According to DFT (r2SCAN), vacancy-mediated migration of Pd in Ta2AlC (P63/mmc, hexagonal) (occupying the Al lattice site, associated with a missing Al atom) has a magnetic moment of Pd (at the transition state) of 0 μB, a relaxation volume (at the transition state) of 2.3 Å³, a shortest Pd-Al distance (at the transition state) of 2.43 Å and a shortest Pd-Ta distance (at the transition state) of 2.63 Å.